Computed values

Calculations on an O atom (bonded to 3 Zr at 1.94 to 2.27 Å; 2.5 Å from the defect's centre; 3.4 Å into the amorphous ZrO2 from the SiO2/ZrO2 interface nearest the channel's lower face) at interstitial O (charge -2; 3.2 Å into the amorphous ZrO2 from the SiO2/ZrO2 interface nearest the channel's lower face) in a stack of ZrO₂-on-SiO₂ dielectric stack on the (001) surface of silicon with PBEsol ΔSCF on HSE06 geometries (remark: atoms' shifts narrowly missed their lab check; one small model of the interface; includes a wider rearrangement of the stack; without the defect, a final state kept from drawing electrons into an empty level) yield a ΔEB(O 1s) relative to the same atom in the defect-free system of -0.42 eV, an O 1s initial-state shift referenced to the same atom without the defect of -0.44 eV and a ΔEB^final(O 1s), screening term only, vs. the same atom without the defect of 0.02 eV.

Calculations on an O atom (in C4H12NO3Si; bonded to 2 O) of the adsorbed product of the step O-SiH2(NEt2)* + O3 → O-SiH(NEt2)(OOOH)* (earlier: SiH2(NEt2)2 binds at O-H and loses NEt2 as HNEt2) on α-cristobalite SiO₂(101) surface with 4.9 single silanol groups per nm² (coverage 0.61 per nm²) with PBEsol ΔSCF on r²SCAN+rVV10 geometries (remark: not checked against measurements; the product may have lower forms; less sure, as electrons probably drifted into a level that the hole pulls down) yield a ΔBE O 1s (ref. O bonded to 2 O in gas-phase O₃) of -6.26 eV.